crystal; space group; case; theory; remark; result
H-terminated Ge(111) (one H per surface Ge atom); -; etch step (*Ge)SiH3 + HF(g) + H2O(g) → *GeH + H2O(g) + SiH3F(g) (HF breaking the last Si-Ge back bond, with H2O as the proton's relay), A_cell = 1.25 nm²; r2SCAN+rVV10; not checked against measurements; "total adsorption energy of the two co-adsorbed reactants (negative for exothermic adsorption) -0.72 eV; E(separated products) − E(separated reactants) -0.84 eV; energy of the adsorbed products relative to the separated reactants -1.25 eV; total desorption energy of the two gaseous products 0.41 eV"
WC; P-6m2; interstitial Pt; r2SCAN meta-GGA; "not checked against measurements; it pushes an atom of C off its site"; Pt defect formation energy (reference: elemental bulk Pt) 11.98 eV
4H-SiC; #186; point defect Re_C, 4H structure, C(k) site, net charge +1, spin 2S = 2, Re off-center after relaxation, free-carrier scattering omitted, 1E20 defects/cc, isotropic average; PBEsol (partly with r2SCAN force constants) + T-matrix and Boltzmann transport; "the same calculation in r2SCAN missed its lab check on dopants that give free carriers; the defect's scattering is probably a little low; leaves out scattering by the defect's spin or reorientation; from a small supercell, whose images affect the defect strongly"; "lattice thermal conductivity κL at 200 K 136 W m⁻¹ K⁻¹; lattice thermal conductivity κL at 400 K 82.7 W m⁻¹ K⁻¹; lattice thermal conductivity κL at 600 K 63.2 W m⁻¹ K⁻¹"
cubic Mo; #229; complex of substitutional Cu_Mo with off-centre F_Mo, 108-site cell, d_pair = 3.29 Å, site-to-site distance 2.73 Å, 1 host neighbor in common, CN(F–Mo) = 5; r2SCAN meta-GGA; "this method missed its lab check on indium's pairs in Cu and Ag; may include binding to the vacancy beside F; the interaction reaches far, so further shells and periodic images may matter"; E_bind (> 0 attractive, < 0 repulsive) 0.213 eV
protonolysis reaction Ta(CH₃)₃Cl₂(g) + HI(g) → Ta(CH₃)₂Cl₂I(g) + CH₄(g); -; -; CCSD(T)//ωB97X-D3(BJ); the same calculation in ωB97M-V missed its lab check on transition metals' reaction enthalpies; ΔH of reaction at 298 K -144.1 kJ mol⁻¹
wurtzite AlN; -; (Ge_Al + Ti_Al) complex, charge -1, spin 1/2, about Cs symmetry, nucleus: Al with 4 N at 1.88 to 1.90 Å, 3.05 Å from the atom with the most spin, mean of 2 alike; HSE06 hybrid DFT; the isotropic part lacks core polarization; "smallest-magnitude principal component of A(²⁷Al) 9.90 MHz; ²⁷Al principal hyperfine constant Aii (middle in magnitude) 10.9 MHz; principal ²⁷Al hyperfine coupling of largest magnitude 11.4 MHz"
a-In-Ga-O (cation ratio In:Ga = 1:5); -; "O atom (bonded to 3 Ga; 2.85 Å from the defect) at an O vacancy (charge 0; the missing O was bonded to 3 Ga; nearest metals Ga at 1.4 Å, Ga at 1.7 Å, Ga at 2.1 Å, Ga at 3.1 Å and Ga at 3.6 Å)"; r2SCAN meta-GGA; "such values missed their lab check; a learned potential made the glass"; "¹⁷O quadrupole coupling C_Q (eQV_zz/h) 4.98 MHz; η (EFG) 0.30"
clean Si(111)-2x2, adatom model; -; "reaction Sb(CH3)3(g) → Sb(CH3)2* + CH3* (dissociative adsorption; Sb(CH3)2 goes to the Si rest atom and CH3 to the Si adatom) at an adatom and the nearest rest atom (bare Si and bare Si), in-plane supercell area 1.54 nm²"; rev-vdW-DF2//r2SCAN+rVV10; "not checked against measurements; the path was followed in a higher electronic state; the surface has already gained unpaired spins"; energy of adsorption before reaction, with negative values for bound states -0.88 eV
hexagonal Ta₂AlC; #194; point defect La_Al; optB86b-vdW on r2SCAN geometries; not checked against measurements; La impurity formation energy, referenced to bulk La and bulk Al 3.25 eV
N₂H₄ adsorbed on the Rh(211) surface with 1.7 preadsorbed acetylacetonate ligands per nm²; -; 1.78 nm² cell, acac: acetylacetonate; r2SCAN+rVV10//rev-vdW-DF2; "the same calculation in rev-vdW-DF2 missed its lab check on clean surfaces; the slab's lower magnetic state isn't used; the clean surface's cell may differ in width"; adsorption energy difference from the bare surface (positive if weaker) -0.09 eV
β-Si3N4(0001) with 6.0 NH2 and 6.0 NH per nm²; -; "band of the wag of NH2 bonded to Hf and Si (the 3rd highest in wavenumber of 3 such; one mode per cell) at the reacting site before the step N-HfCl3* + N2H4 → N-HfCl2(NHNH2)* + HCl (earlier: HfCl4 binds at N-H and loses Cl as HCl), 1.5 nm² cell"; rev-vdW-DF2; "not checked against measurements; less sure, as it couples to atoms that were held"; out-of-plane IR intensity per cell 12 km/mol
reaction Ti(N(CH3)2)3(Cp)* → Ti(N(CH3)2)2(Cp)* + N(CH3)2* on Si-terminated C54-TiSi2(111) precovered with 8.8 Cl per nm²; -; slab cell with a surface area of 1.82 nm²; optB88-vdW//rev-vdW-DF2; "the same calculation in rev-vdW-DF2 missed its lab check on clean surfaces' barriers; the surface itself rearranges; counts from the reactant's rearranged layer; the top may be too high, as its layer is in a higher form than the reactant's; may include a further rebuilding of the surface; it binds differently on the clean surface"; ETS(covered) − ETS(clean), both relative to the gas phase 0.58 eV
substitutional hydrogen on an oxygen site, H_O, in amorphous indium tungsten zinc oxide (In:W:Zn = 3:1:2); -; site-averaged value; DD-PBE0; "a learned potential made the glass; not checked against measurements; leaves out levels buried in the valence band, so may be too shallow"; occupied defect-state KS energy minus CBM energy, charge -1 -2.27 eV
bare (010) face of beta-Ga₂O₃; -; "F atom (in C4F5; bonded to C; F-C 1.30 Å) of reacted hexafluorobutadiene (split into F (on Ga) and C4F5 (on Ga and O)), surface coverage 0.73 nm⁻²"; r2SCAN+rVV10; "the surface is metastable, as it has a lower form; other products may be lower"; height along the surface normal, measured from the adsorbate-free slab's topmost heavy atom 1.9 Å
N_O defect near the interface between amorphous HfO₂ and the amorphous InGaZn₄O₇ beneath it; -; 0.7 Å into the amorphous HfO2 from interface 2, at a site bonded to 3 Hf, Fermi level at the VBM of amorphous InGaZn4O7, against N2 molecules and O2 molecules; HSE06 hybrid DFT; "one site in one model; not checked against measurements"; "formation energy of the 0 charge state 5.34 eV; formation energy of the -1 charge state 7.44 eV"
α-Al2O3; R-3c; Zn on Al's site next to a vacancy of Al, charge -1, spin 3/2, about C1 symmetry, nucleus: Al with 6 O at 1.82 to 2.00 Å, 3.71 Å from the atom with the most spin, mean of 2 alike; r2SCAN on HSE06 geometries; "the ground state is unsure; the isotropic part lacks core polarization"; "isotropic ²⁷Al HFCC -7.08 MHz; ²⁷Al anisotropic hyperfine constant b (A∥ = a + 2b) 0.40 MHz"
cubic Al; #225; (Oᵢ + V_Al) complex; PBEsol + defect scattering theory; -; residual resistivity per atomic percent in the dilute limit 4.00 μΩ cm per at.%
Zn₂SnO₄ (P₄₁₂₂) doped with 3.1×10^21 cm^-3 W on Zn sites (12.5% substitution); -; ordered neutral dopants, site CN = 6 (O neighbors), undoped-host lattice (r2SCAN), site sym. 2, w/o SOC; r2SCAN meta-GGA; "not checked against measurements; the Fermi level is uncertain"; penetration of the Fermi level into the conduction band 1.848 eV
the gas-phase oxidative addition Ir(Me-amd)(CO)2 + CH3CH2I → Ir(Me-amd)(C2H5)I(CO)2; -; Me-amd: N,N'-dimethylacetamidinate; transition-state theory with Eckart tunneling on PW6B95-D3(BJ)//ωB97X-D3(BJ); "the same calculation in ωB97M-V missed its lab check on rates; may be far slower at low pressure; backside and radical paths weren't searched"; "log10 of the bimolecular rate constant in cm³/(molecule·s) at 100 °C (high-pressure limit) -37.4; log10 of the bimolecular rate constant in cm³/(molecule·s) at 200 °C (high-pressure limit) -32.7; log10 of the bimolecular rate constant in cm³/(molecule·s) at 300 °C (high-pressure limit) -29.7; log10 of the bimolecular rate constant in cm³/(molecule·s) at 400 °C (high-pressure limit) -27.5"
GeS₂ in non-crystalline form; -; reaction S-S + NH3 → S-NH2 + H-S of one molecule with one S-S bond, lowest value found among bonds of this type; rev-vdW-DF2 on r2SCAN+rVV10 geometries; "barely checked against measurements; a learned potential made the glass; probably about 0.2 eV too low, to judge by coupled cluster on molecules"; energy of the transition state with respect to the separated reactants (free molecule and glass) 0.51 eV
pristine Re(0001) surface; -; reaction AlMe3 → AlMe2* + Me* (dissociative adsorption), in-plane supercell area 1.05 nm²; r2SCAN+rVV10; -; "zero-point correction to Ea from the adsorbed state 0.00 eV; zero-point energy correction to the transition-state energy relative to the separated reactants 0.02 eV; change in zero-point energy on adsorption, before reaction 0.03 eV; change in the product's energy relative to the separated reactants on including ZPE -0.01 eV"
a-In-Ga-O (cation ratio In:Ga = 1:2); -; "O atom (bonded to 2 In and 1 Ga; 3.44 Å from the defect) at an O vacancy holding one H (charge -1; as H on metal; the missing O was bonded to 2 Ga; nearest metals Ga at 1.4 Å, Ga at 1.7 Å, Ga at 2.6 Å, In at 2.9 Å and In at 3.5 Å)"; r2SCAN meta-GGA; "such values missed their lab check; a learned potential made the glass; metals trap two of the electrons, and in HSE06 such forms are almost never as stable as charge +1"; "¹⁷O quadrupole coupling C_Q (eQV_zz/h) 3.60 MHz; η (EFG) 0.18"
arsenic vacancy near the interface between HfO₂ and In-terminated InAs(001); -; interface 1, upper (001) surface of InAs, cation-terminated, adjoining HfO₂: site 5.0 Å within InAs, bonded to 4 In; TASK; "one site in one model; shallow levels aren't counted"; "stable charge state q at EF = EV (InAs) 1 e; thermodynamically stable charge state at EF = E_CBM in InAs -1 e"
gas-phase dissociative ionization e⁻ + SeMe(NEt2) → Se(NEt2)⁺ + CH3 + 2 e⁻; -; -; ωB97M-V//ωB97X-D3(BJ); not checked against measurements; thermochemical threshold Eth(0 K) 9.72 eV